Computed values

Compound  Method  Remark  Result
gas-phase reaction Hf(NEt2)4 + H2S → Hf(NEt2)3(SH) + HNEt2  r2SCAN-D4//PBE0-D3(BJ)  not checked against measurements; the barrier from the reactants' complex may be much higher  one-step barrier height in enthalpy at 298 K with respect to the free reactants -10.7 kJ/mol
protonolysis reaction SiHCl3(g) + HN(CH3)2(g) → SiCl3N(CH3)2(g) + H2(g)  ωB97M-V//ωB97X-D3(BJ)  this method missed its lab check on activation energies  ΔH‡(298 K) relative to separated reactants on the singlet surface 120.2 kJ/mol